Calculations on Ba<sub>2</sub>FeNi<sub>2</sub>N<sub>2</sub> (Cmce) with DFT-r2SCAN yield a calculated band gap of 0.00 eV. With r²SCAN+rVV10, we obtain for HoMnPS (P2<sub>1</sub>/c) (remark: 4f moments left out) a magnetic moment of 0.00 μB/atom. With r²SCAN+DMFT at 600 K with a fixed double counting, we obtain for CoPdAu<sub>6</sub> (Fm-3m) (double counting: fixed, bands: r2scan, kelvin: 600) a magnetic ions' share of the states at the poorer edge of the gap by DMFT, taken as 0 if there is no gap or a wide band sets it of 0.00 %. Calculations on Rb<sub>2</sub>HgSn (Cmcm) with DFT-r2SCAN yield a formation energy of -0.32 eV/atom.